r²SCAN+rVV10, from the Fermi surface gives CaPdSb (No. 62) a mean plasma frequency of 3.81 eV. r²SCAN+rVV10, from the Fermi surface predicts that PdPtSe₄ (No. 12) has a mean plasma frequency of 3.01 eV. r²SCAN, from the Fermi surface gives Nb4CuSn2B (I4/mcm) a mean plasma frequency of 2.56 eV. r²SCAN+rVV10, from the Fermi surface predicts that BaHf₂S₄ (No. 10) has a mean plasma frequency of 3.68 eV. r²SCAN, from the Fermi surface gives MgHfBi (No. 129) a mean plasma frequency of 3.66 eV. r²SCAN+rVV10, from the Fermi surface predicts that KCu₆S₂ (No. 139) has a mean plasma frequency of 3.10 eV. r²SCAN+rVV10, from the Fermi surface predicts that BaMo₃S₃ (No. 176) has a mean plasma frequency of 2.67 eV. PBEsol, from the Fermi surface predicts that Y₄IrI₅ (No. 12) has a mean plasma frequency of 1.09 eV.